Calculated properties

Compound, Symmetry, System, Functional, Remark, "E − E(R3m order, 20% unlike pairs) [meV per atom]"
rhombohedral Y₂ScAlN₄, R3̄m, R3m atomic arrangement with 40% mixed pairs, PET-OMat-S+D3(BJ) (machine-learned potential), -, -6.576
YSc2GaN4, R-3m, R-3m order with 20% unlike pairs, SCAN, doubtful: it includes the strain energy of another functional's geometry, 0.249